First-principles data

* Ag3Pt (11-20) [R-3m, #166], 5.6 Å film: r²SCAN+SOC (remark: doubtful: it includes the strain energy of another functional's geometry) surface energy 1.4 J/m^2
* Rb3HCl2 (11-20) [P-3m1, #164], 9.0 Å film: PET-OMAD-S (machine-learned potential) surface energy 0.2 J/m^2
* In5PtY3 (10-10) [P-62m, #189], 6.4 Å film: r²SCAN+SOC (remark: doubtful: it includes the strain energy of another functional's geometry) surface energy 1.1 J/m^2
* Pd2NiAu [R-3m], (11-20) surface, 5.5 Å film: GGA-PBEsol surface energy 1.8 J/m^2
* CsCaBr3 [Cmcm], (100) surface, 8.6 Å film: HSE surface energy 0.3 J/m^2
* weissbergite (TlSbS2) [P-1], (100) surface, 8.6 Å film: r²SCAN surface energy 0.3 J/m^2
* GaCa2Si (010) [Amm2, #38], 8.8 Å film: r²SCAN surface energy 1.0 J/m^2
* Al2Ta3ZrC2 (11-20) [P3m1, #156], 7.8 Å film: MACE-MPA-0 (machine-learned potential) surface energy 2.4 J/m^2
* Ir3Ba2O8 (110) [C2/m, #12], 16.7 Å film: DFT-LDA (remark: doubtful: it includes the strain energy of another functional's geometry) surface energy 1.1 J/m^2
* Rh2V (100) [Pnma, #62], 10.3 Å film: r²SCAN surface energy 2.7 J/m^2
* SnNi2Ce2 (010) [Immm, #71], 5.8 Å film: r²SCAN (remark: doubtful: it includes the strain energy of another functional's geometry) surface energy 1.1 J/m^2
* scandium sesquisulfide (010) [Fddd, #70], 10.3 Å film: HSE surface energy 0.5 J/m^2
* Sr6SiSn2 (10-10) [P-62m, #189], 22.4 Å film: GGA-PBEsol surface energy 0.6 J/m^2
* Ir4Cu [I4/m], (101) surface, 12.8 Å film: GGA-PBEsol surface energy 3.2 J/m^2
* Pd6CuZn2 [Fmmm], (100) surface, 6.0 Å film: r²SCAN surface energy 1.6 J/m^2
* stannous oxide (010) [P212121, #19], 8.2 Å film: HSE surface energy 0.4 J/m^2
* AlCu2Ba (10-10) [R-3m, #166], 7.4 Å film: HSE (remark: doubtful: it includes the strain energy of another functional's geometry) surface energy 1.0 J/m^2
* Ba3As (11-20) [R-3m, #166], 4.6 Å film: MS-PBEl (remark: doubtful: it includes the strain energy of another functional's geometry) surface energy 0.4 J/m^2
* SrNiCu2 [R3m], (11-20) surface, 10.3 Å film: MS1 (remark: doubtful: it includes the strain energy of another functional's geometry) surface energy 1.1 J/m^2
* AlAg8 (001) [I4/mmm, #139], 6.1 Å film: GGA-PBEsol surface energy 1.1 J/m^2
* InAg2ScO4 (10-10) [P-3m1, #164], 11.2 Å film: HSE surface energy 0.7 J/m^2
* rubidium calcium chloride (100) [P4/mbm, #127], 7.4 Å film: GGA-PBEsol surface energy 0.2 J/m^2
* Sc5MgSe6 (010) [C2/m, #12], 11.5 Å film: PET-OMat-S (machine-learned potential) surface energy 0.7 J/m^2
* ZnRu4V3 (11-20) [R-3m, #166], 10.5 Å film: HISS (remark: doubtful: it includes the strain energy of another functional's geometry) surface energy 2.9 J/m^2
* Hg2Zn2S3Se [Cm], (010) surface, 4.0 Å film: HSE surface energy 0.2 J/m^2
* CeTi2O6 [P-31m], (11-20) surface, 10.1 Å film: MACE-MPA-0 (machine-learned potential) surface energy 0.8 J/m^2
* Ir2Zr (001) [I41/amd, #141], 18.5 Å film: HSE (remark: doubtful: it includes the strain energy of another functional's geometry) surface energy 2.7 J/m^2
* Sn2Pd4Mg (0001) [R-3m, #166], 21.7 Å film: r²SCAN surface energy 0.7 J/m^2
* Cd2STe (100) [Pmn21, #31], 13.1 Å film: PET-OMAD-S+D3(BJ) (machine-learned potential) surface energy 0.5 J/m^2
* HfBe2 (11-20) [P6/mmm, #191], 3.8 Å film: GGA-PBEsol surface energy 2.6 J/m^2
* LaMgSi2 (110) [I41/amd, #141], 4.5 Å film: GGA-PBEsol surface energy 1.1 J/m^2
* GaPt3Fe (010) [C2/c, #15], 7.2 Å film: GGA-PBEsol surface energy 2.2 J/m^2